DFT results

| Crystal | Symmetry | Case | Method | Remark | Result | experiment |
|---|---|---|---|---|---|---|
| Zn₃CdS₄ | #215 | - | r²SCAN+D3(BJ) | - | bulk modulus K 76 GPa | - |
| copper gallium sulfide | #166 | -3% biaxial strain in the (0001) plane | r²SCAN | - | DOS near EF (about ±0.2 eV) 0.299 states/eV per atom; average electron speed at the Fermi level 3.798 10⁵ m/s; strain energy per atom 19.09 meV per atom; average of the two in-plane principal stresses (tension taken as positive) -6.638 GPa | - |
| Ti3NiSi4 | Pm | +2% biaxial strain in the (001) plane, other dimensions held | GGA-PBEsol | - | average nearest-neighbor distance ⟨dNN⟩ 2.464 Å; smallest first-neighbour distance of titanium 2.536 Å; distance from Ti to its farthest first-shell neighbor 2.888 Å | - |
| B₂PN | #115 | - | r²SCAN | - | hole effective mass mh* harmonically averaged over directions 0.275 m₀; G_VRH 222.8 GPa; Young's modulus (Voigt–Reuss–Hill average) 505.9 GPa; c11 524.0 GPa; c12 36.37 GPa | - |
| PtZrS₄ | #12 | - | rVV10 | - | electron band mass 0.39 m₀ | - |
| IrRh₄Fe₅ | #83 | - | GGA-PBEsol | - | DOS near EF (about ±0.2 eV) 1.027 states/eV per atom; DOS spin polarization near EF -72.54 %; max. atomic spin moment ms 3.231 μB | - |
| cupric oxide | #131 | at 2 GPa | GGA-PBE | - | (V − V0)/V0 -1.406 % | - |
| ReSr₃H₇ | #194 | - | MACE-MPA-0 (machine-learned potential) | - | volume 15.4 Å³ per atom | - |
| PdLi₂ | #160 | - | PW91 | - | DOS near EF (about ±0.2 eV) 0.327 states/eV per atom; average electron speed at the Fermi level 7.848 10⁵ m/s | - |
| Al₄InP₃As₂ | #160 | +1.6% biaxial strain in the (0001) plane | GFN1-xTB (tight binding) | - | volume 22.9 Å³ per atom | - |
| Ga₄SbAs₂P | #111 | +1% biaxial strain in the (001) plane | GFN1-xTB (tight binding) | - | strain energy per atom 1.227 meV per atom; average of the two in-plane principal stresses (tension taken as positive) 0.794 GPa | - |
| PbSiGe₂ | #156 | - | GGA-PBEsol | - | volume 27.2 Å³ per atom | - |
| RuAg | #187 | - | AM05 | - | DOS near EF (about ±0.2 eV) 1.412 states/eV per atom; average electron speed at the Fermi level 3.439 10⁵ m/s; max. atomic spin moment ms 0.000 μB | - |
| MnFeNi2 | Pmmm | - | GGA-PBEsol | - | density 8.746 g/cm^3; average nearest-neighbor distance ⟨dNN⟩ 2.458 Å; lattice constant a 2.478 Å; unit-cell edge length b 3.533 Å; cell length c 4.949 Å; Ni-site bond length averaged over the 12 nearest neighbours 2.484 Å | - |
| Bi₃Sb | #6 | - | PBE+D3 | - | volume 34.6 Å³ per atom | - |
| Mg3ZnO4 | R-3m | +0.5% uniaxial strain along [11-20] | rigid-ion Morse (force field) | - | lowest zone-center optical phonon frequency (negative if imaginary) 129.9 cm-1 | - |
| palladium diarsenide | #139 | -1.2% biaxial strain in the (001) plane | vdW-DF-cx | - | lowest zone-center optical phonon frequency (negative if imaginary) 38.02 cm-1 | - |
| niobium phosphide | #109 | -3% uniaxial strain along [110] | PET-OMAD-S (machine-learned potential) | - | lowest zone-center optical phonon frequency (negative if imaginary) 171.3 cm-1 | - |
| ZnMgO₂ | #156 | +2% biaxial strain in the (11-20) plane | GGA-PBEsol | - | strain along the (112̄0) plane normal -1.976 % | - |
| zirconium monosilicide | #225 | - | GGA-PBE | without LO-TO splitting | highest-frequency Γ mode without LO–TO splitting 348 cm-1 | - |
| MoMg₂N₂F | #187 | - | LDA | - | formation energy per atom -1.33 eV atom⁻¹ | - |
| NbVS₄ | #65 | +2% biaxial strain in the (001) plane | GGA-PBE | - | lattice constant a 8.471 Å; unit-cell edge length b 8.548 Å; cell length c 3.274 Å; density 3.812 g/cm^3; average nearest-neighbor distance ⟨dNN⟩ 2.384 Å; smallest first-neighbour distance of niobium 2.425 Å | - |
| zinc-blende AlAs | F-43m | - | GW (G₀W₀@PBE) | - | calculated energy gap 2.06 eV | band gap 2.16 eV (298 K) |
| Tl3AsS3 | R3m | +2% biaxial strain in the (11-20) plane | LDA | - | hole effective mass mh* harmonically averaged over directions 0.468 m₀ | - |